Within r²SCAN, TlTa(PO4)2 (C2/m) is found to have an EFG V_zz (P) of -5.53 ×10²¹ V/m² and an electric field gradient asymmetry η at the phosphorus nucleus of 0.14.
YScMg (Cmcm) was studied in r²SCAN, where its EFG V_zz (Mg) equals -0.11 ×10²¹ V/m², its electric field gradient asymmetry η at the magnesium nucleus equals 0.86, its modulus of the magnesium nuclear quadrupole coupling e²Qq/h equals 0.516 MHz and its highest-frequency Mg NQR line equals 0.140 MHz.
K2GeSi6O15 (Cc) was studied in r²SCAN, where its EFG V_zz (Ge) equals 1.19 ×10²¹ V/m², its electric field gradient asymmetry η at the germanium nucleus equals 0.80, its modulus of the germanium nuclear quadrupole coupling e²Qq/h equals 5.66 MHz and its highest-frequency Ge NQR line equals 0.892 MHz.
RbAgCu2Br4 (I222) was studied in r²SCAN+rVV10, where its EFG V_zz (Cu) equals -7.03 ×10²¹ V/m², its electric field gradient asymmetry η at the copper nucleus equals 0.17, its modulus of the copper nuclear quadrupole coupling e²Qq/h equals 37.4 MHz, its highest-frequency Cu NQR line equals 18.8 MHz, its EFG V_zz (Br) equals 16.4 ×10²¹ V/m² and its electric field gradient asymmetry η at the bromine nucleus equals 0.97.
Within r²SCAN, Sc12Mg3Hf (P4/mmm) is found to have an EFG V_zz (Hf) of 3.60 ×10²¹ V/m², an electric field gradient asymmetry η at the hafnium nucleus of 0.00, a modulus of the hafnium nuclear quadrupole coupling e²Qq/h of 294 MHz and a highest-frequency Hf NQR line of 62.9 MHz.
Within r²SCAN, SrAgPoF (P4/nmm) is found to have an EFG V_zz (Po) of 33.3 ×10²¹ V/m², an electric field gradient asymmetry η at the polonium nucleus of 0.00, an EFG V_zz (F) of -1.01 ×10²¹ V/m² and an electric field gradient asymmetry η at the fluorine nucleus of 0.00.
Within r²SCAN+rVV10, C6H5N2Cl (P-1) is found to have an EFG V_zz (Cl) of 3.61 ×10²¹ V/m², an electric field gradient asymmetry η at the chlorine nucleus of 0.17, a modulus of the chlorine nuclear quadrupole coupling e²Qq/h of 7.13 MHz and a highest-frequency Cl NQR line of 3.58 MHz.
CaLuCuSeS2 (Cmcm) was studied in r²SCAN, where its EFG V_zz (Se) equals -5.88 ×10²¹ V/m², its electric field gradient asymmetry η at the selenium nucleus equals 0.12, its EFG V_zz (S) equals 3.52 ×10²¹ V/m², its electric field gradient asymmetry η at the sulfur nucleus equals 0.25, its modulus of the sulfur nuclear quadrupole coupling e²Qq/h equals 5.91 MHz and its highest-frequency S NQR line equals 2.99 MHz.